α-cristobalite SiO2(101) at a surface fluorine density of 4.9 nm⁻², ligand transfer F* + Ga(CH3)3 → CH3* + GaF(CH3)2, which hands CH3 to a top Si atom (originally bonded to 3 O and 1 F), 1.63 nm² cell; RPBE//r²SCAN+rVV10 (remark: not checked against measurements); energy of adsorption before the reaction step (negative if bound): 0.25 eV; E_rxn, isolated reactants to isolated products: -0.01 eV; reaction energy from the separated reactants to the adsorbed products, before desorption: 0.51 eV; product desorption energy: -0.51 eV
H-covered Si(111) with one adatom bound to each topmost Si, etch step (*Si)Ge(OH)3 + HCl(g) → *SiH + GeCl(OH)3(g) (HCl breaking the last Ge-Si back bond), 1.15 nm² cell; HSE06-D3(BJ)//r²SCAN+rVV10 with a CCSD(T) cluster correction (remark: not checked against measurements); energy change on adsorption of the intact reactant (negative if bound): -0.34 eV; E(separated products) − E(separated reactants): -0.03 eV; reaction energy from separated reactants to adsorbed products: -0.35 eV; desorption energy of the gas-phase product: 0.32 eV